{"formula": "cubic O3Y2", "case": "Y-site Fe (Fe_Y), 6-fold O-coordinated Y site, mean distance 2.28 Å, total magnetic moment 4 μB for q = -1 and 3 μB for q = -2, metastable configuration for q = -1", "xc": "HISS", "remark": "a real capture probably passes through an excited state; such barriers missed their lab check, and real ones can be far lower", "classical barrier to electron trapping by the defect in charge state -1, from configuration-coordinate curves [eV]": 0.18}
{"formula": "bare (0001)-oriented slab of hexagonal La2O3", "case": "surface O atom (bonded to 4 La; 0.9 Å below the adsorbate-free surface's top heavy atom; one of 3 alike) beside reacted hexafluorobutadiene (split into 3 × F (on La) and C4F3 (on La and O)), areal coverage of 0.83 per square nanometer", "xc": "HSE06 ΔSCF on r2SCAN+rVV10 geometries", "remark": "its lab check passed, but had no case like this; the substrate's O line converged slowly; other products may be lower; a little less sure, as it converged slowly", "ΔEB(O 1s) relative to the substrate line [eV]": 0.11}
{"formula": "[Ir(C3H4N2)(OH)(H2O)4]²⁺(aq)", "case": "octahedral, singlet, ligand bound by 1 ring N, protonated at ring N; ligand, in any protonation state: pyrazole", "xc": "B3LYP-D4/C-PCM with no outer waters", "d(O–H) of the most positively charged hydrogen [Å]": 0.975, "ZPE correction [kJ/mol]": 501.5, "iridium coordination number (CN)": 6}
{"formula": "O interstitial in 3:1:2 (In:Ga:Zn) amorphous In-Ga-Zn oxide", "case": "where, in charge state 0, a peroxide bond joins an O lying 1.93 Å from Zn and 2.44 Å from In to an O lying 2.27, 2.31 and 2.32 Å from three In atoms, EF at the conduction band bottom, referenced to half the energy of O2", "xc": "r2SCAN", "remark": "a learned potential made the glass; not checked against measurements, and a related check on crystals missed; one site in one model", "formation energy of the defect in the 0 charge state [eV]": 0.90}
{"formula": "NH2/NH-terminated β-Si3N4(0001) (6.0 NH2 nm⁻², 6.0 NH nm⁻²)", "case": "band of the symmetric N-H stretch of NH2 bonded to Hf (the lower in wavenumber of 2 such; one mode per cell) at the reacting site after the step N-H* + N-Hf(NH2)3* → (N)2Hf(NH2)2* + NH3 (earlier: HfCl4 binds at N-H and loses Cl as HCl, then NH3 replaces the grafted group's Cl with NH2, releasing HCl (three times)), in-plane cell area of 1.5 nm²", "xc": "PBEsol", "remark": "the product may have lower forms", "avg. bond length (stretching bonds) [Å]": 1.025}
{"formula": "SrF2(111)", "case": "reaction Sr* + 2 F* + 2 Hdmae(g) → Sr vacancy + Sr(dmae)2(g) + 2 HF(g) (dmae = 2-dimethylaminoethoxide) at a top Sr atom (originally bonded to 7 F), surface area of 1.29 nm² per cell", "xc": "rev-vdW-DF2//r2SCAN+rVV10", "remark": "r2SCAN+rVV10 missed its lab check on which materials etch", "overall reaction energy per removed atom [eV]": 6.86}
{"formula": "cubic SrTiO3 (Pm-3m) with Ta/(Ta+Ti) = 12.5% (2.1×10²¹ cm⁻³)", "case": "without spin-orbit coupling, periodic arrangement of neutral dopant atoms, undoped bulk r2SCAN cell dimensions", "xc": "r2SCAN", "remark": "the same calculation in HSE06 missed its lab check; forms that distort the whole host were lower", "theoretical ΔEg (undoped host, same electron density, jellium background) [eV]": 0.177, "electron optical effective mass (undoped host, same electron concentration, jellium background) [m_e]": 0.790, "intraband plasma frequency of the pure host at equal electron doping with a homogeneous neutralizing background [eV]": 1.91}
{"formula": "alpha-cristobalite SiO2 (101) surface carrying 4.9 × 10¹⁴ single silanols/cm²", "case": "band of the O-H stretch of weakly hydrogen-bonded OH bonded to Hf and Si (one mode per cell) at the reacting site after the step O-HfCl3* + tBuOH → O-HfCl2(OtBu)* + HCl (earlier: HfCl4 binds at O-H and loses Cl as HCl), in-plane cell area of 1.6 nm²", "xc": "rev-vdW-DF2", "remark": "such values missed their lab check in r2SCAN+rVV10; the product may have lower forms", "band position (harmonic approximation) [cm^-1]": 3485}
{"formula": "bare rutile GeO2(110)", "case": "ordered monolayer of C6H6O (R-OH → RO* + H*, R = phenyl, H* on a surface anion)", "xc": "BEEF-vdW on rev-vdW-DF2 geometries", "remark": "this kind of calculation missed its lab check; sensitive to the slab's thickness; at one density or more, protons moved, so the layer isn't quite the equation's product", "packing density with the lowest energy per molecule among 2.8, 3.74 and 4.2 [molecules/nm²]": 2.80}
{"formula": "monoclinic O2Zr", "case": "O-site C neighboring Zr-site Y (C_O–Y_Zr), charge -1, on the O site with 4 Zr at 2.15 to 2.27 Å, atom: Y with 6 O at 2.19 to 2.37 Å and 1 C at 2.44 Å, part of the defect", "xc": "r2SCAN", "ground-state partial charge on yttrium from Bader analysis [e]": 2.19}
{"formula": "vacuum-separated HfO2 (010) slab containing 6 cation planes and constructed from the nonpolar orthorhombic structure (space group Pbcn)", "case": "indexed with a = 4.9 Å, b = 5.7 Å, c = 5.2 Å, coverage of 2 H2O per 25 Å² on each surface", "xc": "r2SCAN+rVV10", "remark": "not checked against measurements; it may have no barrier to the lower form; sensitive to the arrangement of H; only metastable", "cation layer 1 effective coordination number (layers numbered from the higher-vacuum-level side)": 5.8, "cation layer 2 effective coordination number (layers numbered from the higher-vacuum-level side)": 5.9, "cation layer 3 effective coordination number (layers numbered from the higher-vacuum-level side)": 5.9, "cation layer 4 effective coordination number (layers numbered from the higher-vacuum-level side)": 5.9, "cation layer 5 effective coordination number (layers numbered from the higher-vacuum-level side)": 5.9, "cation layer 6 effective coordination number (layers numbered from the higher-vacuum-level side)": 5.8}
{"formula": "reaction Ni(tmeda)(C2H5)Cl* → Ni(tmeda)(C2H4)Cl* + H* on Ni(111)", "case": "tmeda: tetramethylethylenediamine", "xc": "harmonic transition-state theory on r2SCAN+rVV10//rev-vdW-DF2", "remark": "the same calculation in rev-vdW-DF2 missed its lab check on barriers", "200 °C forward rate constant, log10(k/s⁻¹)": 7.5, "300 °C forward rate constant, log10(k/s⁻¹)": 8.4, "400 °C forward rate constant, log10(k/s⁻¹)": 9.1, "lg(k_rev/s⁻¹) at 300 °C, site-normalised, unit coverages": 3.7}